DFT results

r2SCAN+rVV10 run on Fe2Co3Ni2(11-20) surface [R3m], 4.9 Å film (remark: doubtful: it includes the strain energy of another functional's geometry) finished: surface energy = 2.75 J/m2
r2SCAN run on Sc4PdZnGa2(11-20) surface [R-3m], 9.3 Å film finished: surface energy = 1.35 J/m2
HSE06 run on Ir3Co4Pt [P4mm], (110) surface, 7.5 Å film (remark: doubtful: it includes the strain energy of another functional's geometry) finished: surface energy = 2.32 J/m2
PBEsol run on SrAg2SbAs(1 0 0) surface [P4/nmm], 11.5 Å film finished: surface energy = 0.68 J/m2
PBEsol run on SrRhAs(0 0 1) surface [P213], 6.5 Å film finished: surface energy = 1.08 J/m2
PET-OMAD-S (machine-learned potential) run on Al2SiTe(1 1 0) surface [I-42d], 18.9 Å film finished: surface energy = 0.70 J/m2
r2SCAN run on Ni2AgCuIn2(11-20) surface [P3m1], 6.5 Å film finished: surface energy = 1.01 J/m2
rVV10 run on CaNbRh2 [P4/mmm], (110) surface, 6.7 Å film finished: surface energy = 1.49 J/m2
PET-OMat-S (machine-learned potential) run on ilmenite-type NaMnCl3(10-11) surface, 21.6 Å film finished: surface energy = 0.20 J/m2
LDA run on La4GeSb(0 0 1) surface [P21/m], 8.6 Å film (remark: doubtful: it includes the strain energy of another functional's geometry) finished: surface energy = 1.02 J/m2
HSE06 run on BaAl2S4 [P4/nbm], (100) surface, 3.8 Å film finished: surface energy = 0.24 J/m2
SevenNet-0 (machine-learned potential) run on ZrP2O7(0 0 1) surface [Pnnm], 10.9 Å film finished: surface energy = 1.02 J/m2
PBEsol run on CaBe2Ge2-type ThCo2P2(1 0 0) surface, 8.0 Å film finished: surface energy = 1.75 J/m2
vdW-DF-C09 run on LiIO3(10-10) surface [P63], 4.7 Å film (remark: doubtful: it includes the strain energy of another functional's geometry) finished: surface energy = 0.67 J/m2
r2SCAN+SOC run on PtGe2 [Pnnm], (110) surface, 12.7 Å film (remark: doubtful: it includes the strain energy of another functional's geometry) finished: surface energy = 1.01 J/m2
r2SCAN run on IrCu [C2/m], (100) surface, 17.1 Å film finished: surface energy = 1.95 J/m2
PBEsol run on BaScSi(1 0 0) surface [P4/nmm], 7.2 Å film finished: surface energy = 0.95 J/m2
r2SCAN run on Lu2Te3(11-20) surface [R-3], 3.7 Å film finished: surface energy = 0.66 J/m2
PBEsol run on Ti3AsSe3(10-10) surface [P63/m], 8.5 Å film finished: surface energy = 1.11 J/m2
r2SCAN-L run on SrCa3Zn2(1 0 1) surface [P4/mmm], 14.3 Å film (remark: doubtful: it includes the strain energy of another functional's geometry) finished: surface energy = 0.68 J/m2
BLYP run on pyrite PdN2(0 0 1) surface, 12.1 Å film (remark: doubtful: it includes the strain energy of another functional's geometry) finished: surface energy = -2.90 J/m2
PBEsol run on RuIr2Co2(10-11) surface [R-3m], 9.1 Å film finished: surface energy = 3.08 J/m2
SOGGA run on La4CoBi2(1 0 0) surface [I4/mmm], 5.0 Å film (remark: doubtful: it includes the strain energy of another functional's geometry) finished: surface energy = 0.79 J/m2
r2SCAN run on HfAuAg [P4/nmm], (100) surface, 6.9 Å film finished: surface energy = 1.68 J/m2